Simulation summary

clean Ru(0001) surface, reaction Rh(acac)3 → C15H20O6Rh* + H* (by C-H scission; Rh(acac)3 = tris(acetylacetonato)rhodium) at a full inhibitor layer of aniline (bound by aniline → C6H6N* + ½ H2; 1.9 per nm²), less one molecule per cell,, 1.57 nm² surface unit cell by r²SCAN+rVV10 => atoms-in-molecules (AIM) charge of the reacting Ru atom at the transition state 0.07 e, atoms-in-molecules (AIM) charge of the reacting C atom at the transition state -0.09 e, atoms-in-molecules (AIM) charge of the reacting H atom at the transition state -0.05 e